Computed values

Within r2SCAN, the Σ41 (910)[001] symmetric tilt grain boundary in fcc Al (remark: not checked against measurements; the work of separation may be too high; may not be converged; may depend on the cell's size) is found to have a work of separation of the interface of 1.68 J m-2.